Compound; Symmetry; System; Theory; Remark; Ag 3d XPS chemical shift vs. Ag on the Zn site (q = -1) [eV]
wurtzite ZnO; P63mc; Ag on Zn's site next to a vacancy of O, charge +1, atom: Ag with 3 O at 2.28 Å, part of the defect; HSE06 ΔSCF on r2SCAN geometries; such values missed their lab check, which had only other elements; 2.10